Simulation summary

Calculations on interstitial H near the interface of nitrided SiO2 on 4H-SiC(11-20) (1.5 Å deep in the amorphous SiO2 measured from interface #2, number of bonds: 1 to N for charge +1 e, 1 to Si for charge -1 e) with HSE06 (remark: one site in one model; a metastable level; the defect moves or rebonds away from this site; this method missed its lab check; includes rebonding) yield a vertical charge transition level (charge 0 to -1) above the valence-band maximum of 4H-SiC of 3.52 eV, a structural relaxation energy after vertical charging, q = 0 to q = -1 of 1.91 eV and a configuration-coordinate difference ΔQ between the 0 and -1 charge states of 8.6 amu^½ Å.